First-principles data

Within GGA-PBEsol, H segregated to the Σ3 (112)[1-10] coherent twin STGB in body-centred cubic Mo (1.37 solute atoms per nm²) (remark: the same calculation in r2SCAN missed its lab check) is found to have a minimum segregation energy over all sites, relative to the most stable bulk Mo site (negative if bound) of -0.59 eV.